First-principles data

We ran DFT (LDA) on titanium phosphide (Ti2P) (Pnma, orthorhombic) and found that its D(E) averaged from about 0.4 eV below to about 0.4 eV above EF is 0.828 states/eV per atom.
When NbW3S4Se4 (Imm2, orthorhombic) (+3% uniaxial strain along [001], other dimensions held) is calculated with vdW-DF-C09, the D(E) averaged from about 0.4 eV below to about 0.4 eV above EF is 0.307 states/eV per atom.
We ran DFT-PBEsol on cobalt nickel boride (CoNi7B4) (Amm2, orthorhombic) (+2% uniaxial strain along [001]) and found that its D(E) averaged from about 0.4 eV below to about 0.4 eV above EF is 0.740 states/eV per atom, its spin polarization near the Fermi level is -5.86 %, its maximum site-projected spin moment is 0.403 Bohr magnetons, its E(ε) − E(0) is 3.762 meV per atom and its applied uniaxial stress (σ > 0 for tension) is 6.948 GPa.
We ran DFT-PBEsol on Sc2TeSe (R3m, rhombohedral) (R3m order with 40% unlike pairs) and found that its D(E) averaged from about 0.4 eV below to about 0.4 eV above EF is 0.454 states/eV per atom.
When Ti2TaNbNi2Al10 (I4/mmm) is calculated with PBEsol+SOC, the D(E) averaged from about 0.4 eV below to about 0.4 eV above EF is 0.780 states/eV per atom, the maximum site-projected spin moment is 0.343 Bohr magnetons and the largest magnitude of the atomic orbital moment μL is 0.010 Bohr magnetons.
We ran HISS on Mo2WPt6Cu3 intermetallic (Cmmm, orthorhombic) (+1% biaxial strain in the (001) plane) and found that its D(E) averaged from about 0.4 eV below to about 0.4 eV above EF is 0.363 states/eV per atom.
When Sc3PS2 (C2/c) is calculated with rMS-RPBEl, the D(E) averaged from about 0.4 eV below to about 0.4 eV above EF is 0.404 states/eV per atom.
We ran r²SCAN+D3(BJ) on As10Te3 (R-3m, rhombohedral) (at 6 GPa) (remark: doubtful) and found that its D(E) averaged from about 0.4 eV below to about 0.4 eV above EF is 0.223 states/eV per atom.
When zirconium arsenide (Zr3As4) (I-43d, cubic) is calculated with DFT (LDA), the D(E) averaged from about 0.4 eV below to about 0.4 eV above EF is 0.263 states/eV per atom.
We ran DFT-r2SCAN on lanthanum nickel nitride (La3Ni2N6) (I4/mmm, tetragonal) (at 1.5 GPa) (remark: doubtful: the average over energy may be far from the value at the Fermi level itself, and can even change the other way) and found that its D(E) averaged from about 0.4 eV below to about 0.4 eV above EF is 0.537 states/eV per atom.
We ran optB88-vdW on Ta4Co3Ir3Al6 intermetallic (Fmm2, orthorhombic) (Fmm2 order with 75% unlike pairs) and found that its D(E) averaged from about 0.4 eV below to about 0.4 eV above EF is 0.854 states/eV per atom, its spin polarization near the Fermi level is -3.50 % and its maximum site-projected spin moment is 0.720 Bohr magnetons.
We ran DFT-r2SCAN on Cu4Ag2Al9 intermetallic (C2/m, monoclinic) and found that its D(E) averaged from about 0.4 eV below to about 0.4 eV above EF is 0.302 states/eV per atom and its configurational energy (C2 ordering taken as zero) is 3.637 meV per atom.
When La2BiTe (Cmme) is calculated with WC, the D(E) averaged from about 0.4 eV below to about 0.4 eV above EF is 0.524 states/eV per atom.
We ran optPBE-vdW on RhNiCu2Al4 intermetallic (Immm, orthorhombic) and found that its D(E) averaged from about 0.4 eV below to about 0.4 eV above EF is 0.299 states/eV per atom.
We ran DFT-PBEsol on PdNi6Ag3Sn2 (P-3m1) (on the lattice of PdNi6Cu3Sn2) and found that its D(E) averaged from about 0.4 eV below to about 0.4 eV above EF is 0.652 states/eV per atom.
When scandium cobalt ruthenium carbide (Sc4CoRu3C8) (I-42m, tetragonal) (at 3 GPa) is calculated with DFT-HSE06, the D(E) averaged from about 0.4 eV below to about 0.4 eV above EF is 0.326 states/eV per atom.
When Al3P2As (C2/c, monoclinic) is calculated with DFT (LDA), the D(E) averaged from about 0.4 eV below to about 0.4 eV above EF is 0.347 states/eV per atom.
We ran LAK on niobium tungsten iridium oxide (Nb2WIrO8) (Imm2, orthorhombic) and found that its D(E) averaged from about 0.4 eV below to about 0.4 eV above EF is 0.394 states/eV per atom.
We ran BEEF-vdW on CoAg2Sb8 (P-1) (on the lattice of CoNi2Sb8) and found that its D(E) averaged from about 0.4 eV below to about 0.4 eV above EF is 0.437 states/eV per atom.
When FeBiO4 (I41md) is calculated with SCAN+rVV10 (remark: doubtful: a missing or small moment may come from starting with too little spin, or none), the D(E) averaged from about 0.4 eV below to about 0.4 eV above EF is 0.140 states/eV per atom, the spin polarization near the Fermi level is -21.40 % and the maximum site-projected spin moment is 2.972 Bohr magnetons.
We ran DFT-HSE06 on Pd8Ga2Bi intermetallic (C2/m, monoclinic) (on the lattice of Pd8Si2Bi) and found that its D(E) averaged from about 0.4 eV below to about 0.4 eV above EF is 0.304 states/eV per atom.
When Ni3Cu6Sn2Bi intermetallic (P3m1, trigonal) is calculated with DFT-PBEsol, the D(E) averaged from about 0.4 eV below to about 0.4 eV above EF is 0.400 states/eV per atom.
We ran DFT-PBEsol on InGaAl4P2As4 (C2/m, monoclinic) and found that its D(E) averaged from about 0.4 eV below to about 0.4 eV above EF is 0.380 states/eV per atom.
When V2Pt2S6TeSe (Cm, monoclinic) (on the lattice of Nb2Pt2S6TeSe) is calculated with DFT-r2SCAN, the D(E) averaged from about 0.4 eV below to about 0.4 eV above EF is 0.288 states/eV per atom, the spin polarization near the Fermi level is 54.85 % and the maximum site-projected spin moment is 1.227 Bohr magnetons.